compound & symmetry & system & theory & surface energy [J/m²] \\
\hline
Fe$_2$Ir$_3$ & R$\bar{3}$m & (10$\bar{1}$1) surface plane, thickness t = 4.6 Å & PET-OMat-S (machine-learned potential) & 2.50 \\